[r2SCAN] SiC (carborundum), Ge diffusing interstitially, 4H, 2+ charge state (remark: this method missed its lab check): barrier height for (0 0 1) in-plane migration = 2.06 eV
[r2SCAN] cubic ZnTe (zinc telluride) (space group No. 216), Cr diffusing interstitially, zinc-blende, neutral charge state, unpaired electrons: 4 (remark: The search reached its limit of time before it had tried every likely hop, so a lower path is likelier than usual; In r2SCAN, at the highest saddle, a mostly filled level lies 0.15 eV above the host's conduction edge, so with that method's gap the defect may not hold this charge there; The lowest form's or the saddle's largest moves, in the smaller cell and then in HSE06, add up to over 0.8 Å, so HSE06's value is less sure): migration energy (Em) for three-dimensional transport = 0.80 eV